PET-MAD-S 1.6 (machine-learned potential) predicts that Pt8PdAl2 [C2/m] has a volume of 15 Å³ per atom.

r²SCAN gives PbSnSSe [P21/m] a volume of 27 Å³ per atom.